At the r²SCAN level, monoclinic Ta2Nb2W4BC3 [#8] shows a calculated E_gap of 0.00 eV.